Computed values

Sc3SbTe2 (No. 166) was studied in r²SCAN+rVV10, where its average surface energy γ_avg of the Wulff particle equals 0.879 J/m2, its fraction of the Wulff shape covered by the predominant {hkl} family equals 46 %, its particle flatness (Wulff model) equals 1, its crystal elongation from the Wulff construction equals 1.13, its equilibrium morphology sphericity equals 0.92 and its formation energy E_f of 5 nm NPs equals -1.131 eV atom⁻¹.
Within r²SCAN+rVV10, calcium scandate (No. 62) is found to have a theoretical density of 3.96 g/cm³, an energy above the lowest-energy combination of other phases of -24 meV/atom and a crystal binding energy relative to isolated atoms of 6.90 eV atom⁻¹. In the lab, it shows a density of 3.89 g/cm³.
Within r2SCAN, a (011)-oriented surface of Pd9Si2 (No. 62) is found to have a surface energy γ of 1.61 J/m2.
Dy2MgTiO6 (No. 14) was studied in r2SCAN, where its theoretical density equals 7.29 g/cm³ and its energy above the lowest-energy combination of other phases equals -6 meV/atom.
A (010)-oriented surface of Mg4In (No. 11) was studied in r2SCAN, where its r2SCAN molecular adsorption energy of NH3 equals -0.67 eV.
The (112) surface of KSrBiWO6 (P42/nnm) was studied in r2SCAN (remark: perhaps lowered by a distortion), where its surface energy γ equals 0.89 J/m2.
Ba2ZnO3 (No. 15) was studied in r²SCAN+rVV10, where its net spin moment equals 0.00 μ_B/atom.
Within r2SCAN, V12O29 (No. 12) is found to have a ΔEf of -2.48 eV atom⁻¹.